Simulation summary

According to r2SCAN ΔSCF on r2SCAN+rVV10 geometries, a surface Hf atom (bonded to 6 O, and to N of the adsorbate; 1.1 Å below the adsorbate-free surface's top heavy atom) beside reacted Sn(NMe2)4 (turned into C8H25N4Sn (with H from the slab, on Hf and O)) on hydroxylated monoclinic HfO2(001), with 7.6 bridging OH per nm² (coverage 0.95 per nm²) (remark: its lab check passed, but had no case like this; its calibration, in a metal, may not carry over; other products may be lower; less sure for a transition metal in a compound) has a core-level Hf 4f7/2 binding energy (from the vacuum level of the adsorbate-free surface, calibrated to one measured line) of 21.46 eV.